Calculated properties

| crystal | space group | case | theory | remark | lattice thermal conductivity at room temperature with a boundary scattering length of 20 nm [W/(m K)] | lattice thermal conductivity at room temperature with a boundary scattering length of 100 nm [W/(m K)] | lattice thermal conductivity at room temperature with a boundary scattering length of 1000 nm [W/(m K)] |
|---|---|---|---|---|---|---|---|
| diamond (carbon) | - | substitutional S (S_C), charge +1, 1 unpaired electron, no free-carrier scattering, 1e20 defects/cm³ | PBEsol (partly with r2SCAN force constants) + T-matrix and Boltzmann transport | the same calculation in r2SCAN missed its lab check on dopants that give free carriers; leaves out scattering by the defect's spin or reorientation; from a small supercell, whose images affect the defect strongly; the force constants are rough | 59.4 | 143 | 261 |
| 3C-carborundum | F-43m | Rh substitutional on Si (Rh_Si), charge +1, no free-carrier scattering, 1e20 defects/cm³ | r2SCAN + T-matrix and Boltzmann transport | this method missed its lab check on dopants that give free carriers; the defect's scattering is probably a little low; may not be converged in the phonon mesh | 30.3 | 66.5 | 107 |